According to r2SCAN+rVV10, HfNb2Cd (space group Cmm2) has a D_calc of 10.27 g/cm³, an E_coh of 5.34 eV per atom and a DOS(E_F) of 0.989 per eV per atom.
According to r2SCAN, RbBr3 (space group R-3m, no. 166) has a D_calc of 3.83 g/cm³, a decomposition energy (negative if stable) of 35 meV/atom and an E_coh of 2.21 eV per atom.